Q: What does r²SCAN+U give for tavorite-type FeHO<sub>5</sub>S?
A: The shortest H–O bond length is 0.97 Å, the shortest S–O bond length is 1.47 Å and the shortest Fe–O bond length is 1.96 Å.